harmonic transition-state theory on r²SCAN+rVV10//rev-vdW-DF2 predicts that the reaction Mo(N(CH3)2)4* → Mo(N(CH3)2)3* + N(CH3)2* on Mo(110) precovered with 4.6 H per nm² (1.75 nm² cell) (remark: the same calculation in rev-vdW-DF2 missed its lab check on clean surfaces' barriers; may be too fast, as any rise to the separated fragments isn't counted) has a log10 k_f(200 °C) in s⁻¹ of 12.7, a log10 k_f(300 °C) in s⁻¹ of 12.6, a log10 k_f(400 °C) in s⁻¹ of 12.6 and a log10 of the reactive sticking probability at 300 °C, assuming no blocking by the layer of 0.0.

transition-state theory on HSE06-D3(BJ)//r²SCAN+rVV10 gives the reaction Si(nPr)Cl3 → SiC3H7Cl2* + Cl* (Si(nPr)Cl3 = trichloro(propyl)silane) on OH-terminated amorphous Al₂O₃ (7.2 OH nm⁻²) (1.11 nm² cell, gas at 10 Pa) (remark: r2SCAN+rVV10 missed its lab check on sticking probabilities; includes a surface proton's move; one patch of a glass that a learned potential made; the slab has a lower form; with estimated vibrations) a log10(k/s⁻¹) from the adsorbed state at 250 °C of 7.5.

ωB97M-V//ωB97X-D3(BJ) gives bond cleavage in isolated TiCl(NH₂)₂⁻ giving TiCl(NH₂)⁻ + NH₂ (remark: not checked against measurements; a ground state's spin is unsure) a dissociation energy at 0 K of 3.66 eV.

GGA-PBEsol predicts that SrCu₂Sn₂ (space group C2/m) (r2SCAN structure, axes b < c < a) has a Fermi velocity averaged over the Fermi surface of 7.47 ×10⁵ m/s.

B3LYP-D4/C-PCM predicts that the splitting of the Nb–N bond of NbO(OH)₂-NHNbO(OH)₂ (a molecular model of the oxidised surface of niobium nitride) on reaction with H₃PO₄ in water (3 further explicit waters, etchant at 1 mol/L, a path on which the metal first binds the new group) (remark: this method missed its lab check; another path, with a much lower barrier, may be taken instead; the metal has fewer neighbors than in many solids, so may react far more easily than its film; the metal may hold too few waters; ωB97M-V's barriers on metals are below measured ones; forms with a further bridge, which can be much lower, were left out) has a free energy difference at 25 °C between the two points that fix the ωB97M-V barrier (upper minus lower) of 29.5 kJ/mol.

RPBE//r²SCAN+rVV10 gives the reaction HF(g) → HF(surface, split or whole) on restructured a-SiO₂ terminated by free OH after adsorption of 5.5 HF molecules per nm² (1.45 nm² cell) (remark: not checked against measurements; a rebuilt layer, which a real surface needn't reach; its edge-sharing tetrahedra may be unusually reactive; one patch of a glass that a learned potential made) an average reaction energy from zero to this coverage of -0.96 eV and an interval-averaged reaction energy (coverage from 4.1/nm² to the current coverage) of -0.43 eV.

harmonic transition-state theory on r²SCAN+rVV10//rev-vdW-DF2 predicts that TiCl₃(ads) → TiCl₂(ads) + Cl(ads) on TiN(100) with mixed N/Ti termination (remark: the same calculation in rev-vdW-DF2 missed its lab check on barriers) has a log10 k_f(200 °C) in s⁻¹ of 2.2, a log10 k_f(300 °C) in s⁻¹ of 4.0, a log10 k_f(400 °C) in s⁻¹ of 5.3 and a base-10 logarithm of the per-site reverse rate constant in s⁻¹ at 300 °C and unit coverages of 8.5.

RPBE on r²SCAN geometries predicts that Ru diffusion via vacancies in MoN (molybdenum mononitride) (space group Pnma) (on Mo's site, paired with a vacancy of Mo, axes b < c < a) (remark: not checked against measurements; the perfect host can distort, which makes this less sure; a lower path may be missing; activation energies built on it missed their lab check) has a diffusion barrier along [010] of 2.66 eV, an upper-bound migration barrier for diffusion in the (100) plane of 2.81 eV, an upper bound on the barrier to 3D long-range migration, E_m of 2.89 eV and a highest saddle-point energy for solute jumps, relative to the most stable solute–vacancy pair of 2.38 eV.

binary-encounter-Bethe (BEB) theory on Hartree-Fock orbitals with an ωB97M-V threshold gives gaseous AlCl2(OH) (name: dichloro(hydroxo)aluminium) (remark: not checked against measurements) a ⟨σ_ion v⟩ for Maxwellian electrons at kT_e = 2 eV of 1.1e-16 m³/s, a ⟨σ_ion v⟩ for Maxwellian electrons at kT_e = 3 eV of 1.3e-15 m³/s, a ⟨σ_ion v⟩ for Maxwellian electrons at kT_e = 5 eV of 1.1e-14 m³/s and a ⟨σ_ion v⟩ for Maxwellian electrons at kT_e = 10 eV of 6.3e-14 m³/s.

r²SCAN+rVV10 predicts that the etch step (*Si)GeCl3 → *SiCl + GeCl2(g) (GeCl2 leaving) on Si(111), with one H on each top Si atom (1.15 nm² cell) (remark: this method missed its lab check on barriers) has a reaction barrier of 1.18 eV and a reverse barrier height measured from the adsorbed product state of 0.74 eV.

ωB97M-V//ωB97X-D3(BJ) gives gaseous Pd(OH) (name: hydroxopalladium) a spin multiplicity of the ground state of 2.

r²SCAN+rVV10 predicts that the reaction NH3(g) → N(surface) + 3/2 H2(g) on N-covered Ru(0001) at a coverage of 15.9 N atoms/nm², starting from the clean surface (0.76 nm² cell) (remark: this method missed its lab check; a rebuilt layer, which a real surface needn't reach) has an average reaction energy from zero to this coverage of 0.82 eV.

rev-vdW-DF2 predicts that NO adsorbed on Co/Si-terminated CoSi(100) precovered with 15.4 Si per nm² (1.17 nm² cell) (remark: the surface itself rearranges) has a q_Bader(ads) of -2.32 e, an adsorption-induced work function change of 0.13 eV and a maximum harmonic vibrational wavenumber of the adsorbate of 829 cm-1.

r²SCAN predicts that an O atom (bonded to 1 In and 3 Zn at 1.88 to 2.19 Å) in amorphous In-Ga-Zn oxide (In:Ga:Zn = 5:1:6) (defect-free, quenched sample 4) (remark: such values missed their lab check; a learned potential made the glass) has a ¹⁷O quadrupolar coupling constant C_Q of -2.81 MHz and an EFG asymmetry parameter η of 0.37.

r²SCAN+rVV10 gives one Ti atom on free-standing monolayer 1H-MoSe2 with two neighbouring empty Se columns (remark: not checked against measurements; leaving the opening costs more) an activation energy for penetration of the sheet from the site where it lands of 0.86 eV and an activation energy for penetration of the sheet from its lowest-energy site of 0.89 eV.

r²SCAN predicts that brittle cleavage parallel to the (111) crystallographic plane of CoSi₂ (cobalt disilicide) (space group Fm3̄m) (fluorite-type structure, cut between atomic planes 1.53 Å apart, with Si outermost on both sides) has a decohesion energy without relaxation at a separation of 1.4 Å beyond the equilibrium interplanar spacing of 3.000 J/m2, a decohesion energy without relaxation at a separation of 1.9 Å beyond the equilibrium interplanar spacing of 3.231 J/m2, a decohesion energy without relaxation at a separation of 2.6 Å beyond the equilibrium interplanar spacing of 3.357 J/m2, a decohesion energy without relaxation at a separation of 3.6 Å beyond the equilibrium interplanar spacing of 3.435 J/m2 and an unrelaxed W_sep at large separation of 3.464 J/m2.

RPBE at r²SCAN's lattice gives the C interstitial (Cᵢ) in monoclinic zirconium(IV) oxide (space group P2₁/c) (charge +2, C1 symmetry, local vibrational mode: the 3rd highest of 3) (remark: its lab check passed, but had no case like this; may lie within the host's longitudinal optical band) a mode frequency (harmonic) of 818 cm-1.

rev-vdW-DF2 gives carbon incorporated at one Si lattice site 0.5 Å beneath the Si-terminated (112) surface of WSi₂ (tetragonal) (C relaxes off the site) (remark: this method missed its lab check on pure metals) a ΔE_f(C_Si) vs. CH₄(g) − 2 H₂(g) and solid Si of 3.10 eV and an impurity segregation energy, E(this site) − E(same site type 4.4 Å deep) of -1.32 eV.

RPBE on rescaled r²SCAN geometries gives the Si-Cl complex formed by replacing two Cu atoms with one Si and one Cl in Cu (copper) (space group Fm3̄m) (108-site supercell, 3.75 Å apart, on lattice sites 3.57 Å apart, sharing 4 host neighbours) (remark: the same calculation in r2SCAN missed its lab check on indium's pairs in Cu and Ag) a binding energy E_b (positive values indicate an attractive interaction) of 0.074 eV.

r²SCAN predicts that F migration by the interstitial mechanism in CuAl2 (space group I4/mcm) (remark: not checked against measurements) has an activation barrier for 3D migration neglecting zero-point vibrational energy of 1.40 eV and an E_m (3D diffusion, with ZPE) of 1.38 eV.

ωB97X-D3(BJ) gives gaseous Mo(CO)3(PMe3)⁻ (doublet, anion of: tricarbonyl(trimethylphosphine)molybdenum) a Mo Hirshfeld charge of 0.00 e, a lowest CO ligand charge (Hirshfeld) of -0.33 e, a most positive stockholder (Hirshfeld) charge on a single carbon monoxide ligand of -0.30 e, a Hirshfeld charge on the trimethylphosphine ligand of -0.03 e, a Hirshfeld spin on Mo of 0.61 and a lowest net spin N_α − N_β on one CO ligand (Hirshfeld partitioning) of 0.00.

scalar-relativistic PBE0 gives the S–Hg pair (neutral atoms, isolated) (lowest electronic state found, relative to the separate atoms) (remark: not checked against measurements) an E_int at R = 0.7 Å of 612.7 eV, an E_int at R = 0.8 Å of 370.0 eV, an E_int at R = 0.9 Å of 225.6 eV, an E_int at R = 1 Å of 140.3 eV, an E_int at R = 1.1 Å of 89.02 eV and an E_int at R = 1.2 Å of 57.18 eV.

HSE predicts that AlN (wurtzite), Li content 8.33% and Ti content 16.7% of cation sites (stress-free, one quasi-random Al36Ti8Li4N48 cell, single domain) (remark: the same calculation in r2SCAN+rVV10 missed its lab check) has a d33 piezoelectric coefficient of 10.8 pm/V, a d31 piezoelectric coefficient of -3.7 pm/V, a d15 piezoelectric coefficient of -2.0 pm/V and a piezoelectric strain coefficient d33,f of a laterally clamped film, along c of 7.48 pm/V.

RPBE on rescaled r²SCAN geometries predicts that an unsupported (100) film with a thickness of 0.77 nm, made of NiSi (nickel monosilicide) (space group Pnma) (12 atomic layers, both faces Si-terminated and cut 0.87 Å above the next Ni layer, with 5.4 N atoms/nm² adsorbed in an ordered layer on the top face) (remark: not checked against measurements; partly reconstructed from the ideal cut) has a nitrogen adsorption energy ΔE_ads per adatom (referenced to ½ N₂, negative if favorable, without zero-point correction) of 0.16 eV.

scalar-relativistic r²SCAN gives the In–Ba pair (neutral atoms, isolated) (lowest electronic state found, the interaction energy over the bare nuclei's repulsion) (remark: not checked against measurements) a screening function φ(0.35 Å) of 0.0869, a screening function φ(0.4 Å) of 0.0695, a screening function φ(0.45 Å) of 0.0562, a screening function φ(0.5 Å) of 0.0460, a screening function φ(0.6 Å) of 0.0307 and a screening function φ(0.7 Å) of 0.0212.

CCSD(T)//ωB97X-D3(BJ) gives the reaction HfCl₄(NH₃)(g) + e⁻ → HfCl₃(NH₃)⁺(g) + Cl(g) + 2e⁻ (remark: not checked against measurements) a minimum energy thermochemically required for the reaction at 0 K of 11.04 eV.

r²SCAN-D4//ωB97X-D3(BJ) predicts that the gas-phase dissociative electron attachment e⁻ + Hdmae → CH2NMe2 + CH2OH⁻ (parent molecule: 2-dimethylaminoethanol) (remark: not checked against measurements) has a minimum energy thermochemically required for the reaction at 0 K of 3.45 eV.

ωB97X-D3(BJ) gives the product complex of the gas-phase ligand exchange Cu(iPr-amd) + AlH3 → CuH + AlH2(iPr-amd) (singlet; iPr-amd: N,N'-diisopropylacetamidinate) a r_Cu–N (bond cleaved in the reaction) of 3.28 Å, a MBO(Cu–N) for the bond broken during the reaction of 0.00, a r_Al–H (bond cleaved in the reaction) of 3.78 Å, a MBO(Al–H) for the bond broken during the reaction of 0.00, a Cu-H bond distance (bond that forms during the reaction) of 1.53 Å and a Cu-H Mayer bond order (bond formed by the reaction) of 0.92.

GGA-PBEsol gives AgTe3 (space group Im-3m) (r2SCAN structure) (remark: without dispersion, so weakly bound layers or chains may lie too far apart; the lattice has imaginary phonons at 295 K in one or more functionals) a Sharvin conductance per unit area through the (001) plane of 0.532 ×10¹⁵ S/m², a Sharvin conductance per unit area through the (110) plane of 0.645 ×10¹⁵ S/m² and a Sharvin conductance per unit area through the (111) plane of 0.712 ×10¹⁵ S/m².

rev-vdW-DF2 gives solid In(C5H10NOS)(Et)2 (C5H10NOS has SMILES CCN(CC)C(=O)[S-]) (molecules joined by long bonds, space group P21/c, 4 formula units per primitive cell) a volumetric mass density of 1.714 g/cm^3, a cell edge length parallel to the unique axis of 7.853 Å and a frequency of the lowest optical mode at the Γ point of 26 cm-1.

r²SCAN gives oxygen interstitial (O_i) in a-In-Ga-Zn-O with In:Ga:Zn = 1:3:2 (at a site where it rests at charge 0 as a peroxide ion, with O bonded to Ga at 1.87 Å, Zn at 2.05 Å, and O bonded to Zn at 2.07 Å, In at 2.14 Å) (remark: a learned potential made the glass; not checked against measurements, and a related check on crystals missed; one site in one model) an ε(0/2-) − E_v of 0.75 eV.

r²SCAN gives interstitial F in a stack of orthorhombic Hf0.5Zr0.5O2 between W(001) electrodes with 6.0 more O per nm² (2.5 Å from the electrode's outer plane at interface 1, 7.5×10¹³ per cm²) (remark: one site in one model; the defect moves or rebonds away from this site; includes a wider rearrangement of the stack; not checked against measurements) an E_f at the electrode's E_F (F₂ molecule reference) of -5.26 eV.